DFT results

formula, space group, case, functional, remark, formation energy [eV]
Zr3Ni4Sb2As2, Fmm2, "neutral Li interstitial, 33-atom cell, from the pure elements", HSE06, doubtful: it includes the strain energy of another functional's geometry, -1.21
MnPd14W, P4/mmm, "neutral missing Pd atom (site 4 of 5), 32-atom cell, chemical potentials of the pure elements", HSE06, doubtful: it includes the strain energy of another functional's geometry, 1.37
I2La2Pb, R-3m, "neutral missing La atom, 35-atom cell, chemical potentials of the pure elements", PET-OMat-S+D3(BJ) (machine-learned potential), -, 3.64
Cu4Hf3Si2, P-62m, "neutral missing Si atom, 27-atom cell, chemical potentials of the pure elements", PBEsol, -, 3.58
alpha-LiNbO6W, -, "neutral W-on-Li antisite, 36-atom cell, chemical potentials of the pure elements", r²SCAN, -, 3.52
MoNi3Pt3, P63/m, "neutral missing Mo atom, 28-atom cell, chemical potentials of the pure elements", r²SCAN, -, 2.22
Bi2Cs2Lu2S, I4/mmm, "neutral missing Bi atom, 35-atom cell, chemical potentials of the pure elements", r2SCAN+SOC, -, 2.68
Zr3Ti4NiSi8, Pm, "neutral Si vacancy (site 1 of 8), 32-atom cell, from the pure elements", r²SCAN, -, 2.92
Al2CMn2Y, P4/mmm, "neutral missing Mn atom, 24-atom cell, chemical potentials of the pure elements", PBEsol, doubtful, 2.04
CsCuZnSe2, Cmme, "neutral Se-on-Cu antisite, 30-atom cell, from the pure elements", PBEsol, doubtful, 0.16
titanium monoaluminide (TiAl), P3m1, "neutral Al-on-Ti antisite (site 5 of 5), supercell size: 40 atoms, chemical potential limit: Al-rich", PET-MAD-S 1.6 (machine-learned potential), -, -0.40
Zr3Pd4P4, Immm, "neutral Pd-on-Zr antisite (14-fold site), 33-atom cell, from the pure elements", PBEsol, -, 3.02